Computed values

InAg<sub>6</sub> (R-3) by r²SCAN → minimum Ag–Ag interatomic distance 2.82 angstrom, minimum In–In interatomic distance 2.89 angstrom
MgMn2O4 (P1) by r²SCAN+U → NN Mn–O separation 1.85 angstrom, NN Mg–O separation 1.96 angstrom
Cs4ZnP2 (cesium zinc phosphide) (#166) by r²SCAN+rVV10 → NN Zn–P separation 2.19 angstrom, NN Cs–P separation 3.50 angstrom
U<sub>2</sub>PaTl<sub>2</sub>Se<sub>6</sub> (C2/m) by r²SCAN+rVV10 → NN Pa–Se separation 2.88 angstrom, NN U–Se separation 2.93 angstrom, NN Tl–Se separation 3.28 angstrom